First-principles data

HNEt2 adsorbed on bare cubic TaN(100), distorted, coverage 0.65 per nm², intact | vdW-DF2 (remark: the thin slab distorts; the surface is metastable, as it has a lower form) | length of the shortest adsorbate-to-surface N-Ta bond 2.46 Å